Compound; Space group; System; Functional; Result
CdSr2PAs (110) surface; Cmc2_1, #36; 12.6 Å film; HSE06; electron affinity χ 2.0 eV
AlMo5; C2/m, #12; -; SevenNet-0 (machine-learned potential); "Hill-averaged shear modulus GH 25.82 GPa; E_VRH 74.41 GPa; νH 0.441; speed of sound (longitudinal, polycrystalline) 5.258 km/s; shear sound speed (polycrystalline) 1.708 km/s; θD^el 230.4 K"
Ba4Se3Te; Pmmm, #47; -; r2SCAN; formation energy -2.3 eV per atom
VTe2; R3m; sheet, 1 layer; r2SCAN+D3(BJ); formation energy -0.3 eV per atom